Simulation summary

## gaseous BBrI2, name: bromodiiodoborane
binary-encounter-Bethe (BEB) theory on Hartree-Fock orbitals with an ωB97M-V threshold results
remark: not checked against measurements
Maxwellian EII rate coefficient at kT_e = 2 eV: 6.4e-16 m³/s
Maxwellian EII rate coefficient at kT_e = 3 eV: 4.9e-15 m³/s
Maxwellian EII rate coefficient at kT_e = 5 eV: 2.9e-14 m³/s
Maxwellian EII rate coefficient at kT_e = 10 eV: 1.3e-13 m³/s

## Al4Ca [I4/mmm], stoichiometric crystal
RPBE + transition-state theory with r2SCAN vibrations results
remark: the same calculation in r2SCAN missed its lab check on diffusion in compounds; a lower path may exist
Ea of the formula-unit net-transport diffusivity (not tracer) at 300 °C, ∥ c: 4.14 eV
base-10 logarithm of the formula-unit diffusion coefficient for net, non-tracer transport parallel to c, in cm²/s, at 100 °C: -51.4
base-10 logarithm of the formula-unit diffusion coefficient for net, non-tracer transport parallel to c, in cm²/s, at 300 °C: -32.1
base-10 logarithm of the formula-unit diffusion coefficient for net, non-tracer transport parallel to c, in cm²/s, at 400 °C: -26.7

## corundum (Al2O3), K dopant on an Al site, orientationally averaged, 1×10²⁰ cm⁻³ defects in the -2 charge state, K displaced from the lattice site on relaxation, without phonon–carrier scattering
PBEsol (partly with r2SCAN force constants) + T-matrix and Boltzmann transport results
remark: the same calculation in r2SCAN missed its lab check on dopants that give free carriers; the defect's scattering is probably a little low
phonon thermal conductivity degradation (T = 300 K): 25 %
added lattice thermal resistivity Δ(1/κL) at 300 K: 8.9 m K/kW

## Al2O3/In0.5Ga0.5As(001) stack (cation-terminated substrate), O atom (bonded to 3 Al at 1.77 to 1.80 Å; 5.1 Å into the amorphous Al2O3 from the interface) in a stack
HSE06 ΔSCF results
remark: atoms' shifts narrowly missed their lab check; one small model of the interface; the alloy is an ordered stand-in
core-level shift (CLS) of O 1s from its mean binding energy at interior sites of the amorphous Al2O3: 0.39 eV

## clean (110) surface of molybdenum, reaction HfCl4 → HfCl3* + Cl* at a full inhibitor layer of pyridine (bound by pyridine → C5H4N* + ½ H2; 4.6 per nm²), less one molecule per cell,, 1.54 nm² surface unit cell
r2SCAN+rVV10 results
remark: not checked against measurements; the inhibitors move aside, over an unknown barrier
reaction energy to the adsorbed products, relative to the separated reactants: -1.04 eV

## the gas-phase dissociation TaCl4(NEtMe) → TaCl3(NEtMe) + Cl
ωB97M-V//ωB97X-D3(BJ) results
remark: not checked against measurements
bond dissociation energy at 0 K: 3.71 eV

## bare bixbyite Y2O3(111), reaction Y* + 3 HCl(g) + PMe3(g) → Y vacancy holding 3 H + YCl3(PMe3)(g) at a top Y atom (originally bonded to 5 O), 1.94 nm² cell
r2SCAN+rVV10 results
remark: not checked against measurements
ΔE_overall per atom removed: -1.70 eV

## SiO2 on Si(110), Si atom (bonded to 3 O at 1.62 to 1.64 Å and 1 Si at 2.43 Å; 1.8 Å from the defect's centre; 0.6 Å into the Si from the interface) at a Si vacancy (charge +1; spin moment 1 μB; 1.0 Å into the Si from the interface) in a stack
r2SCAN ΔSCF on HSE06 geometries results
remark: atoms' shifts narrowly missed their lab check; one small model of the interface; the mean of any spin-split line; atoms move off their sites; the frozen core made Si's shifts 12% too large in test molecules
Si 2p binding energy shift with respect to the average in the interior of defect-free silicon: 3.18 eV

## TiN(001)/m-ZrO2(010)/TiN(001) (+5.5 O/nm²), O atom (bonded to 3 Zr at 2.08 to 2.16 Å; 4.2 Å into the monoclinic ZrO2(010) from the electrode's outer plane) in a stack
LAK ΔSCF on r2SCAN geometries results
remark: atoms' shifts narrowly missed their lab check; one small model of the interface; the shift's zero is unsure by a few tenths of an eV
ΔBE(O 1s) vs. the mean in monoclinic ZrO2(010) at 3–5.5 Å from the metal: -0.31 eV

## CoCp2 adsorbed on Si0.5Ge0.5(100)-(2×1), with one H on each dimer atom, undissociated, 0.82 molecules/nm²
r2SCAN+rVV10 results
remark: the gap nearly closes, so it's sensitive to the cell and method; one random arrangement of the alloy
deformation energy of the surface: 0.00 eV
deformation energy of the adsorbate: 0.00 eV
ΔE_int of the deformed adsorbate and slab: -0.50 eV
non-local dispersion part of the adsorption energy: -0.40 eV

## 4H-SiC [P63mc], C-on-Si antisite paired with a H interstitial, 4H polytype, charge +1, on the Si site with 4 C at 1.88 to 1.89 Å, atom: C with 3 C at 1.53 to 1.54 Å, part of the defect
r2SCAN ΔSCF results
remark: such values missed their lab check
initial-state component of the C 1s XPS chemical shift, referenced to the mean of all carbon sites in the defect-free crystal: 4.44 eV

## amorphous In-Ga-Zn oxide (In:Ga:Zn = 2:1:1), In atom (bonded to 6 O; 2.76 Å from the defect) at interstitial H (charge +1; as a hydroxyl; nearest metals In at 2.4 Å, In at 2.5 Å, Ga at 2.6 Å, In at 2.8 Å and In at 3.0 Å)
r2SCAN results
remark: not checked against measurements; a learned potential made the glass; without the cell's charged background, about 0.2 eV higher per unit of positive charge; with the core hole its sign may differ
initial-state In 1s binding energy relative to the average for indium in the defect-free film: -0.03 eV
ΔEB(In 1s, initial state) with respect to the same site in the defect-free cell: 0.38 eV

## dissociative electron ionisation of an isolated MgBr(NH2) molecule into Mg(NH2)⁺, atomic bromine and 2 outgoing electrons
PBE0-D3(BJ)//ωB97X-D3(BJ) results
remark: not checked against measurements
0 K thermochemical threshold energy: 11.34 eV

## amorphous SiO2 surface bearing 4.1 OH groups per nm², reaction O-H* + HfI4 → O-HfI3* + HI, 1.45 nm² surface unit cell, gas-phase pressure of 10 Pa
transition-state theory on HSE06-D3(BJ)//r2SCAN+rVV10 results
remark: r2SCAN+rVV10 missed its lab check on sticking probabilities; one patch of a glass that a learned potential made; the adsorbed and transition states count from slightly different forms of the surface; the slab has a lower form
Arrhenius activation energy referenced to the adsorbed state at 250 °C: 0.57 eV
lg(k/s⁻¹) for the reaction starting from the adsorbed state, 250 °C: 8.2

## surface step MoCl4* + H* ⟶ MoCl3* + HCl* on tetragonal MoSi2(112) terminated by Si
optB88-vdW//rev-vdW-DF2 results
remark: this method puts whole depositions too far uphill
reaction energy for separately adsorbed reactants and products: -0.19 eV

## gas-phase dissociation MoO(acac)⁻ → Mo(acac) + O⁻, acac: acetylacetonato
ωB97M-V//ωB97X-D3(BJ) results
remark: not checked against measurements; spin-contaminated; a ground state's spin is unsure
0 K dissociation energy: 6.64 eV

## La-doped polar orthorhombic Hf0.5Zr0.5O2 (Pca2₁) with La on 6.25% of cation sites and charge-compensating vacancies on 1.56% of O sites, +2% biaxial strain relative to the polar phase's (001) plane, lowest-energy orientation for this phase, one Hf15Zr15La2O63 SQS cell
LDA results
remark: not checked against measurements
short lattice constant of the pseudocubic cell: 4.959 Å
pseudocubic lattice parameter bpc, with apc ≤ bpc ≤ cpc: 5.123 Å
longest pseudocubic axis: 5.330 Å

## gas-phase dissociative electron attachment e⁻ + GaMePh → GaMe + Ph⁻
PBE0-D3(BJ)//ωB97X-D3(BJ) results
remark: not checked against measurements
0 K thermochemical threshold energy: 0.96 eV

## individual Ru atom on the (100) surface of Cu, without surface reaction
PBEsol results
remark: the same calculation in r2SCAN+rVV10 missed its lab check
atomic binding energy to the surface, referenced to the atom in vacuum (positive if bound): 4.52 eV

## Ni1 Si2 [Fm-3m], freestanding 0.76-nm-thick (110)-oriented thin film, 4-layer slab at 300 K, current in the [1-10] direction, from site projections within atomic spheres
r2SCAN results
layer-resolved ballistic conductance fraction (layer 1 from the top, mixed Ni–Si plane): 29.3 %
layer-resolved ballistic conductance fraction (layer 2 from the top, mixed Ni–Si plane): 20.7 %

## Ti(cyclo[CCHCHCHCHCH])(C6H6) adsorbed on Si-terminated C54-TiSi2(111) precovered with 15.4 Si per nm², 1.82 nm² cell
optB88-vdW//rev-vdW-DF2 results
remark: the same calculation in rev-vdW-DF2 missed its lab check on clean surfaces; the surface itself rearranges; the layer rearranges into a lower form than its reference; the layer is metastable
formation energy with Ti(s), CH4(g) and H2(g) as reference states: 9.99 eV

## Al(C2H5)F2(a) → Al(C2H5)F(a) + F(a) on the Al-terminated (110) face of Al3Ti
rev-vdW-DF2 results
remark: this method puts whole depositions too far uphill
reaction energy for separately adsorbed reactants and products: 0.46 eV

## a-InGaO (In:Ga = 3:1), In atom (neighbours O at 2.08, 2.08, 2.14, 2.18 and 2.29 Å; nearest metal In at 3.11 Å; 3.27 Å from the defect) at an O vacancy holding one H (charge 0; as H on metal; the missing O was bonded to 4 In; nearest metals In at 1.9 Å, In at 2.0 Å, In at 2.4 Å, In at 3.8 Å and In at 3.8 Å)
r2SCAN results
remark: not checked against measurements; a learned potential made the glass; it may ionize in a larger cell; this method's Ga and In couplings were 30 to 70% too small in two measured radicals; the isotropic part lacks core polarization; this form is never the stable one in HSE06
isotropic hyperfine constant A_iso of ¹¹⁵In: 178 MHz
¹¹⁵In hyperfine coupling tensor principal component (smallest in magnitude): 174 MHz
principal ¹¹⁵In hyperfine coupling constant of intermediate magnitude: 175 MHz
¹¹⁵In hyperfine coupling tensor principal component (largest in magnitude): 187 MHz

## bare RuAl(110) surface, surface Ru atom (bonded to H, 6 Al and 4 Ru, and to Al of the adsorbate; 0.1 Å above the adsorbate-free surface's top heavy atom) beside reacted AlHMe2 (split into C2H6Al (on Ru) and H (on Ru)), at a coverage of 1.00/nm²
r2SCAN ΔSCF on r2SCAN+rVV10 geometries results
remark: its lab check passed, but had no case like this; its calibration, in a metal, may not carry over; other products may be lower
Fermi-referenced Ru 3d5/2 XPS binding energy calibrated to a single measured peak: 278.76 eV

## wurtzite-type Al0.75Sc0.25N with boron substituted on 4.17% of the cation sites, 0 GPa, Al34Sc12B2N48 quasirandom supercell, single configuration
LDA results
remark: the same calculation in r2SCAN+rVV10 missed its lab check
piezoelectric coupling coefficient kt^2: 19.1 %

## gas-phase abstraction Ir(EtCp)(cod) + H → Ir(cyclo[C(CH2CH2)CHCHCHCH])(cod) + H2, cod: 1,5-cyclooctadiene
ωB97X-D3(BJ) results
ΔS of reaction at 1 bar and 298 K: 24.0 J/(mol K)
ZPE contribution to the enthalpy of reaction: -13.1 kJ mol⁻¹

## single molybdenum adatom on a bare GaAs(110) surface
r2SCAN+rVV10 results
remark: functionals disagree on its spin
closest Ga separation at the diffusion saddle point (lowest-barrier hop): 2.53 Å
adatom height at the transition state of the easiest hop, relative to the clean surface's outermost atom: 0.08 Å
QTAIM (Bader) charge at the saddle point of the lowest-barrier hop: 0.58 e
magnitude of the adatom's Hirshfeld magnetic moment (spin only) at the easiest hop's transition state: 3.41 μ_B

## β-Si3N4 [P63/m], As dopant on a Si site, spin state with total moment 1 μB for defect charge 0 and 0 μB for defect charge -1, metastable form of the defect at charge 0
HSE06 results
remark: it has rearranged away from the named sites; one charge is never the lowest (negative U)
offset ΔQ of the potential energy curve minima for charge states 0 and -1: 1.06 amu^½ Å
peak atomic displacement for the 0/-1 charge-state pair: 0.11 Å

## amorphous indium gallium zinc oxide with an atomic ratio of In:Ga:Zn = 3:1:2, O atom (bonded to 2 In and 2 Zn; 3.19 Å from the defect) at an O vacancy holding one H (charge -1; as H on metal; the missing O was bonded to 3 In and 1 Zn; nearest metals In at 1.7 Å, In at 2.1 Å, In at 2.5 Å, In at 2.7 Å and Zn at 3.7 Å)
LAK on r2SCAN geometries results
remark: such values missed their lab check; a learned potential made the glass; it may ionize in a larger cell; metals trap two of the electrons, and in HSE06 such forms are almost never as stable as charge +1
oxygen-17 quadrupolar coupling C_Q: -1.49 MHz

## gas-phase dissociative ionization e⁻ + SiH3Et → SiH2Et⁺ + H + 2 e⁻
B2GP-PLYP-D3(BJ)//ωB97X-D3(BJ) results
remark: not checked against measurements
0 K thermochemical threshold energy: 10.90 eV

## Si-substituted HfO2 (monoclinic, P21/c) with a Si cation fraction of 6.25%, +2% biaxial strain relative to the polar phase's (001) plane, lowest-energy orientation for this phase, one Hf30Si2O64 SQS cell
r2SCAN+rVV10 results
average QTAIM atomic charge of Si: 3.29 e
average QTAIM atomic charge of Hf: 2.72 e
average QTAIM atomic charge of O: -1.38 e

## dissociation of adsorbed CH3CHCHC(CH3)O into adsorbed CH3CCHC(CH3)O and H on the Al/Sc-terminated Al3Sc(111) surface
harmonic transition-state theory on rev-vdW-DF2 results
remark: this method missed its lab check on barriers
log10 kf(200 °C) in s⁻¹: 5.3
log10 kf(300 °C) in s⁻¹: 6.7
log10 kf(400 °C) in s⁻¹: 7.7
common logarithm of the rate constant of the back reaction in s⁻¹ per site, at 300 °C and unit coverages: 4.2
reactive sticking coefficient at 300 °C (log10): 0.0